| formula | symmetry | theory | result |
|---|---|---|---|
| SrTi(AsO4)2 | C2/m | r²SCAN shifted to the HSE06 gap | long-wavelength limit of the optical refractive index n_∞ 1.84; high-frequency dielectric constant 3.39; index of refraction at 589 nm 1.88; long-wavelength Δn 0.050; refractive-index anisotropy at 589 nm 0.055; Abbe number V_d 30 |
| AgFeV2O7 | P-1 | r²SCAN+U shifted to the HSE06 gap | long-wavelength limit of the optical refractive index n_∞ 2.24; high-frequency dielectric constant 5.00; index of refraction at 589 nm 2.36; long-wavelength Δn 0.187; refractive-index anisotropy at 589 nm 0.202; photon energy at which the direct absorption coefficient reaches 1 μm⁻¹ 2.79 eV |
| Li5Ca9(BO3)7F2 | P1 | r²SCAN shifted to the HSE06 gap | long-wavelength limit of the optical refractive index n_∞ 1.63; high-frequency dielectric constant 2.66; index of refraction at 589 nm 1.65; long-wavelength Δn 0.045; refractive-index anisotropy at 589 nm 0.047; Abbe number V_d 64 |
| CsReO2Cl4 | P2_1/c | r²SCAN shifted to the HSE06 gap | long-wavelength limit of the optical refractive index n_∞ 1.94; high-frequency dielectric constant 3.77; index of refraction at 589 nm 2.07; long-wavelength Δn 0.073; refractive-index anisotropy at 589 nm 0.089; photon energy at which the direct absorption coefficient reaches 1 μm⁻¹ 2.67 eV |
| Li2CrTc3O8 | R3m | r²SCAN+U shifted to the HSE06 gap | long-wavelength limit of the optical refractive index n_∞ 3.06; high-frequency dielectric constant 9.35; index of refraction at 589 nm 2.71; long-wavelength Δn 0.858; refractive-index anisotropy at 589 nm 0.506; photon energy at which the direct absorption coefficient reaches 1 μm⁻¹ 0.95 eV |
| Sr2TbCu2GaO7 | Ima2 | r²SCAN shifted to the HSE06 gap | long-wavelength limit of the optical refractive index n_∞ 2.11; high-frequency dielectric constant 4.45; index of refraction at 589 nm 2.23; long-wavelength Δn 0.314; refractive-index anisotropy at 589 nm 0.440; Abbe number V_d 9.9 |
| Na5H7Se4O18 | P-1 | r²SCAN shifted to the HSE06 gap | long-wavelength limit of the optical refractive index n_∞ 1.60; high-frequency dielectric constant 2.56; index of refraction at 589 nm 1.62; long-wavelength Δn 0.032; refractive-index anisotropy at 589 nm 0.033; Abbe number V_d 56 |
| ZnFeGeO4 | P4122 | r²SCAN+U shifted to the HSE06 gap | long-wavelength limit of the optical refractive index n_∞ 1.97; high-frequency dielectric constant 3.88; index of refraction at 589 nm 2.02; long-wavelength Δn 0.008; refractive-index anisotropy at 589 nm 0.011; photon energy at which the direct absorption coefficient reaches 1 μm⁻¹ 3.47 eV |
| Cs2SrCd2O4 | C2/m | r²SCAN shifted to the HSE06 gap | long-wavelength limit of the optical refractive index n_∞ 1.90; high-frequency dielectric constant 3.62; index of refraction at 589 nm 1.97; long-wavelength Δn 0.160; refractive-index anisotropy at 589 nm 0.186; Abbe number V_d 16 |
| YZnAsO | P4/nmm | r²SCAN shifted to the HSE06 gap | long-wavelength limit of the optical refractive index n_∞ 3.02; high-frequency dielectric constant 9.12; index of refraction at 589 nm 3.40; long-wavelength Δn 0.181; refractive-index anisotropy at 589 nm 0.348; photon energy at which the direct absorption coefficient reaches 1 μm⁻¹ 2.50 eV |
| La4PN2Te2 | C2/m | r²SCAN+rVV10 shifted to the HSE06 gap | long-wavelength limit of the optical refractive index n_∞ 3.32; high-frequency dielectric constant 11.0; index of refraction at 589 nm 2.71; long-wavelength Δn 0.760; refractive-index anisotropy at 589 nm 0.620; photon energy at which the direct absorption coefficient reaches 1 μm⁻¹ 0.85 eV |
| CrSnRuO6 | P4_2nm | r²SCAN+U shifted to the HSE06 gap | long-wavelength limit of the optical refractive index n_∞ 2.73; high-frequency dielectric constant 7.44; index of refraction at 589 nm 2.97; long-wavelength Δn 0.157; refractive-index anisotropy at 589 nm 0.804; photon energy at which the direct absorption coefficient reaches 1 μm⁻¹ 1.28 eV |
| hafnium triselenide | Cmcm | r²SCAN+rVV10 shifted to the HSE06 gap | long-wavelength limit of the optical refractive index n_∞ 3.07; high-frequency dielectric constant 9.45; index of refraction at 589 nm 3.73; long-wavelength Δn 0.753; refractive-index anisotropy at 589 nm 1.286; photon energy at which the direct absorption coefficient reaches 1 μm⁻¹ 1.67 eV |
| Li2ZrSn3S6 | C2/m | r²SCAN shifted to the HSE06 gap | long-wavelength limit of the optical refractive index n_∞ 3.10; high-frequency dielectric constant 9.64; index of refraction at 589 nm 3.97; long-wavelength Δn 0.382; refractive-index anisotropy at 589 nm 1.122; photon energy at which the direct absorption coefficient reaches 1 μm⁻¹ 1.88 eV |
| PdPTe | Pbcn | r²SCAN+rVV10 shifted to the HSE06 gap | long-wavelength limit of the optical refractive index n_∞ 3.95; high-frequency dielectric constant 15.6; index of refraction at 589 nm 4.92; long-wavelength Δn 0.563; refractive-index anisotropy at 589 nm 2.168; photon energy at which the direct absorption coefficient reaches 1 μm⁻¹ 1.28 eV |
| ordered Cs1.5Na0.5Te | Ibam | r²SCAN+rVV10 shifted to the HSE06 gap | long-wavelength limit of the optical refractive index n_∞ 2.02; high-frequency dielectric constant 4.06; index of refraction at 589 nm 2.16; long-wavelength Δn 0.040; refractive-index anisotropy at 589 nm 0.066; photon energy at which the direct absorption coefficient reaches 1 μm⁻¹ 2.88 eV |
| SrCaGe2N4 | I-4 | r²SCAN shifted to the HSE06 gap | long-wavelength limit of the optical refractive index n_∞ 2.23; high-frequency dielectric constant 4.97; index of refraction at 589 nm 2.30; long-wavelength Δn 0.099; refractive-index anisotropy at 589 nm 0.100; Abbe number V_d 25 |
| C16H6AuCuF10N2 | P1 | r²SCAN+rVV10 shifted to the HSE06 gap | long-wavelength limit of the optical refractive index n_∞ 1.79; high-frequency dielectric constant 3.21; index of refraction at 589 nm 1.85; long-wavelength Δn 0.358; refractive-index anisotropy at 589 nm 0.377; Abbe number V_d 19 |
| Ti2Sn3O10 | Cmm2 | r²SCAN shifted to the HSE06 gap | long-wavelength limit of the optical refractive index n_∞ 2.12; high-frequency dielectric constant 4.48; index of refraction at 589 nm 2.18; long-wavelength Δn 0.138; refractive-index anisotropy at 589 nm 0.146; Abbe number V_d 25 |
| Ba2SnAs2 | P21/c | r²SCAN+rVV10 shifted to the HSE06 gap | long-wavelength limit of the optical refractive index n_∞ 3.48; high-frequency dielectric constant 12.1; index of refraction at 589 nm 3.59; long-wavelength Δn 0.249; refractive-index anisotropy at 589 nm 0.744; photon energy at which the direct absorption coefficient reaches 1 μm⁻¹ 0.96 eV |
| C12H13CdNO6S2 | P2_1 | r²SCAN+rVV10 shifted to the HSE06 gap | long-wavelength limit of the optical refractive index n_∞ 1.72; high-frequency dielectric constant 2.96; index of refraction at 589 nm 1.75; long-wavelength Δn 0.134; refractive-index anisotropy at 589 nm 0.153; Abbe number V_d 33 |
| Rb2IF5 | P-1 | r²SCAN shifted to the HSE06 gap | long-wavelength limit of the optical refractive index n_∞ 1.54; high-frequency dielectric constant 2.36; index of refraction at 589 nm 1.56; long-wavelength Δn 0.184; refractive-index anisotropy at 589 nm 0.196; Abbe number V_d 38 |
| CsRbSiTeS2 | C2/m | r²SCAN+rVV10 shifted to the HSE06 gap | long-wavelength limit of the optical refractive index n_∞ 2.01; high-frequency dielectric constant 4.05; index of refraction at 589 nm 2.10; long-wavelength Δn 0.203; refractive-index anisotropy at 589 nm 0.262; Abbe number V_d 16 |
| ScTc2O8Cl | P-3m1 | r²SCAN shifted to the HSE06 gap | long-wavelength limit of the optical refractive index n_∞ 2.16; high-frequency dielectric constant 4.68; index of refraction at 589 nm 2.28; long-wavelength Δn 0.012; refractive-index anisotropy at 589 nm 0.017; Abbe number V_d 12 |